crystal, symmetry, case, functional, remark, result
cesium magnesium hydride Cs2Mg3H8, "C2/m, no. 12", -, r²SCAN shifted to the HSE06 gap, -, "E_onset (direct absorption, α = 1/μm) 4.53 eV; computed optical absorption onset relative to Eg 0.78 eV; E_onset (direct absorption, α = 10/μm) 4.85 eV; linear absorption coefficient (direct transitions, 589 nm) 0.00 per μm; ideal solar cell efficiency for a 0.5 μm thick absorber with direct absorption only 0.0 %"
EuSb2O4Cl, P4/mmm, 121Sb Mössbauer spectrum, r2SCAN meta-GGA, -, Sb isomer shift relative to InSb -6.65 mm/s; quadrupole coupling eQV_zz at the Sb site 7.65 mm/s; principal EFG component Vzz at the Sb site -17.5 ×10²¹ V/m²; (Vxx − Vyy)/Vzz at the Sb site 0.00
rubidium zinc hydride Rb2ZnH4, "Pnma, no. 62", -, r2SCAN meta-GGA, -, G-modulus 11.4 GPa; modulus of elasticity in tension 27.9 GPa; Poisson ratio (ν) 0.23; calculated density 3.10 g/cm^3; bulk modulus B 17.1 GPa; universal anisotropy factor AU 0.07
barium yttrium sulfide BaYS2, "R3m, no. 160", -, r²SCAN+rVV10, -, g(EF) 0.54 per eV per atom
intermetallic Rh2Cu, "C2/m, no. 12", -, r2SCAN meta-GGA, -, Rh-4d N(EF) per eV per Rh atom 1.33; Cu-3d N(EF) per eV per Cu atom 0.38
gallium titanium oxide Ga2Ti7O6, "C2/m, no. 12", -, r2SCAN meta-GGA, "metallic, and in good metals electrons carry most of the heat", "electronic thermal conductivity κe at 300 K estimated using the Wiedemann-Franz law 6.8 W/m·K; Pugh ratio (K/G) 1.75; longitudinal sound velocity 7.70 km s⁻¹; speed of sound (transverse waves) 4.39 km s⁻¹; Debye-averaged speed of sound 4.88 km s⁻¹; characteristic Debye temperature Θ 637 K; κph,min 1.8 W/m·K"
I2O5, "P21/c, no. 14", -, HSE06 hybrid DFT, -, computed energy gap 4.03 eV
strontium selenide Sr4Se3, "R-3m, no. 166", -, r²SCAN+rVV10, -, ρλ along the worst axis 517 ×10⁻¹⁶ Ω m²